Calculated properties

When the Hf$_8$ON$_2$ (11-1) surface [C2/m] is calculated with r²SCAN, the work function is 3.46 eV.
When WRh$_2$Zn [P4/mmm] is calculated with r²SCAN, the shear modulus is 120 GPa and the Young's modulus is 309 GPa.